According to r2SCAN+rVV10, Cm4Po3S4 (C2/m, monoclinic) has a density of states effective mass for electrons of 2.3 m0, an effective conduction band density of states (300 K) of 8.6e+19 cm^-3, a ΔE to next CB (same spin) of 0.52 eV, a mh of 0.43 m0, a hole DOS effective mass of 1.3 m0 and a hole effective density of states (Nv) at 300 K of 3.6e+19 cm^-3. According to r2SCAN+U, Ca2InMoO6 (C2/m, monoclinic) has a density of states effective mass for electrons of 1.0 m0, an effective conduction band density of states (300 K) of 2.5e+19 cm^-3, a ΔE to next CB (same spin) of 0.29 eV, a mh of 11 m0, a hole DOS effective mass of 17 m0 and a hole effective density of states (Nv) at 300 K of 1.7e+21 cm^-3. At the r2SCAN+rVV10 level, Ca3SbP (C2/m, monoclinic) shows a density of states effective mass for electrons of 0.55 m0, an effective conduction band density of states (300 K) of 1e+19 cm^-3, an energy separation between the two lowest conduction bands of 0.78 eV, a mh of 0.96 m0, a hole DOS effective mass of 2.1 m0 and a hole effective density of states (Nv) at 300 K of 7.6e+19 cm^-3. According to r2SCAN+rVV10, C19H14N2O4 (P-1, triclinic) has a density of states effective mass for electrons of 2.1 m0, an effective conduction band density of states (300 K) of 7.8e+19 cm^-3, an energy separation between the two lowest conduction bands of 0.30 eV, a mh of 11 m0, a hole DOS effective mass of 7.4 m0 and a hole effective density of states (Nv) at 300 K of 5.1e+20 cm^-3. At the DFT (r2SCAN) level, Na2PaNpO6 (P2_1/c, monoclinic) shows a density of states effective mass for electrons of 25 m0, an effective conduction band density of states (300 K) of 3.2e+21 cm^-3, a ΔE to next CB (same spin) of 0.00 eV, an absolute energy difference between the majority- and minority-spin conduction band edges of 0.42 eV, a mh of 7.5 m0 and a hole DOS effective mass of 4.9 m0. At the r2SCAN+U level, hureaulite (Mn5(HPO4)2(PO4)2·4H2O) shows a density of states effective mass for electrons of 0.30 m0, an effective conduction band density of states (300 K) of 4.2e+18 cm^-3, a ΔE to next CB (same spin) of 0.92 eV, an absolute energy difference between the majority- and minority-spin conduction band edges of 0.11 eV, a mh of 22 m0 and a hole DOS effective mass of 6.4 m0. At the r2SCAN+rVV10 level, Cs3Bi2P3S12 (P2_1/c, monoclinic) shows a density of states effective mass for electrons of 3.8 m0, an effective conduction band density of states (300 K) of 1.9e+20 cm^-3, an energy separation between the two lowest conduction bands of 0.00 eV, a mh of 2.8 m0, a hole DOS effective mass of 5.4 m0 and a hole effective density of states (Nv) at 300 K of 3.1e+20 cm^-3. According to DFT (r2SCAN), GaO (Immm, orthorhombic) has a density of states effective mass for electrons of 0.30 m0, an effective conduction band density of states (300 K) of 4.2e+18 cm^-3, an energy separation between the two lowest conduction bands of 2.33 eV, a mh of 0.57 m0, a hole DOS effective mass of 2.1 m0 and a hole effective density of states (Nv) at 300 K of 7.6e+19 cm^-3. According to DFT (r2SCAN), AmAsO4 (I4_1/a, tetragonal) has a density of states effective mass for electrons of 11 m0, an effective conduction band density of states (300 K) of 8.8e+20 cm^-3, a ΔE to next CB (same spin) of 2.09 eV, a hole DOS effective mass of 41 m0, a hole effective density of states (Nv) at 300 K of 6.5e+21 cm^-3 and an energy offset ΔE to the next same-spin valence band of 0.00 eV. According to r2SCAN+rVV10, Tl2PbBeCl6 (R3, rhombohedral) has a density of states effective mass for electrons of 1.8 m0, an effective conduction band density of states (300 K) of 6.2e+19 cm^-3, an energy separation between the two lowest conduction bands of 0.41 eV, a mh of 4.5 m0, a hole DOS effective mass of 4.2 m0 and a hole effective density of states (Nv) at 300 K of 2.2e+20 cm^-3. According to r2SCAN+U, CsZnVP6O18 (P1, triclinic) has a density of states effective mass for electrons of 10 m0, an effective conduction band density of states (300 K) of 8.5e+20 cm^-3, a ΔE to next CB (same spin) of 1.87 eV, an absolute energy difference between the majority- and minority-spin conduction band edges of 1.26 eV, a mh of 25 m0 and a hole DOS effective mass of 9.2 m0. At the DFT (r2SCAN) level, UO3 (I4_1/amd, tetragonal) shows a density of states effective mass for electrons of 12 m0, an effective conduction band density of states (300 K) of 1e+21 cm^-3, an energy separation between the two lowest conduction bands of 0.00 eV, a mh of 16 m0, a hole DOS effective mass of 15 m0 and a hole effective density of states (Nv) at 300 K of 1.5e+21 cm^-3. According to r2SCAN+rVV10, C14H16O4S (P-1, triclinic) has a density of states effective mass for electrons of 11 m0, an effective conduction band density of states (300 K) of 9.1e+20 cm^-3, an energy separation between the two lowest conduction bands of 0.27 eV, a mh of 13 m0, a hole DOS effective mass of 9.0 m0 and a hole effective density of states (Nv) at 300 K of 6.7e+20 cm^-3. At the r2SCAN+U level, AgFe3(SO4)2(OH)6 (R-3m, rhombohedral) shows a density of states effective mass for electrons of 21 m0, an effective conduction band density of states (300 K) of 2.4e+21 cm^-3, a ΔE to next CB (same spin) of 0.00 eV, a mh of 17 m0, a hole DOS effective mass of 17 m0 and a hole effective density of states (Nv) at 300 K of 1.7e+21 cm^-3. At the DFT (r2SCAN) level, Ca2ZnF6 (P21/c) shows a density of states effective mass for electrons of 0.59 m0, an effective conduction band density of states (300 K) of 1.1e+19 cm^-3, an energy separation between the two lowest conduction bands of 2.00 eV, a hole DOS effective mass of 37 m0, a hole effective density of states (Nv) at 300 K of 5.6e+21 cm^-3 and a VB1–VB2 splitting of 0.00 eV. According to r2SCAN+rVV10, BaGdAgTe2Se (Cmcm, orthorhombic) has a density of states effective mass for electrons of 0.64 m0, an effective conduction band density of states (300 K) of 1.3e+19 cm^-3, a ΔE to next CB (same spin) of 0.14 eV, a mh of 0.55 m0, a hole DOS effective mass of 0.62 m0 and a hole effective density of states (Nv) at 300 K of 1.2e+19 cm^-3.